Computed values

[DFT (r2SCAN)] Sc5Co2In4 (Pbam), (100) surface, 3.7 Å film: theoretical VBM–CBM gap = 0.0 eV
[hybrid DFT (HSE06)] PtIn5 (I4/mcm): theoretical VBM–CBM gap = 0.0 eV
[hybrid DFT (HSE06)] Fe3Al (triiron aluminide) (I4/mmm): theoretical VBM–CBM gap = 0.0 eV; vs experiment: Fe3Al (Fm-3m): band gap 0 eV (metallic, no gap)
[DFT (PBEsol)] (10-10)-oriented Y3Pd2Sn3 surface (P-62m), slab thickness = 13.1 Å: theoretical VBM–CBM gap = 0.0 eV
[HISS] CrAl2 (I41/amd): theoretical VBM–CBM gap = 0.0 eV
[WC] Au8Cu6InGa (Cmmm): theoretical VBM–CBM gap = 0.0 eV
[hybrid DFT (HSE06)] In4AlAsSb4 (I-4m2): theoretical VBM–CBM gap = 0.5 eV
[hybrid DFT (HSE06)] Co3Zn (P-6m2), (11-20) surface, 3.8 Å film: theoretical VBM–CBM gap = 0.0 eV
[PBEsol+DMFT] RhCo2Ni2Al5 (P4/mmm), (110) surface, 4.0 Å film: theoretical VBM–CBM gap = 0.0 eV
[vdW-DF3-opt2] (100)-oriented CaRu2GeAs surface (I4mm), slab thickness = 8.4 Å: theoretical VBM–CBM gap = 0.0 eV
[rMS-RPBEl] (110)-oriented CaLaPdAu surface (F-43m), slab thickness = 10.2 Å: theoretical VBM–CBM gap = 0.0 eV
[r2SCAN+D3(BJ)] V2RhPd2 (I4/mmm): theoretical VBM–CBM gap = 0.0 eV
[hybrid DFT (HSE06)] YTiPd6 (Pmm2): theoretical VBM–CBM gap = 0.0 eV
[WC] (10-11)-oriented CaBe2P2 surface (P-3m1), slab thickness = 8.7 Å: theoretical VBM–CBM gap = 1.1 eV
[DFT (r2SCAN)] (11-20)-oriented CsRbO surface (R3m), slab thickness = 10.3 Å: theoretical VBM–CBM gap = 1.0 eV
[HISS] (010)-oriented La6GeSe5 surface (C2/m), slab thickness = 19.3 Å: theoretical VBM–CBM gap = 0.0 eV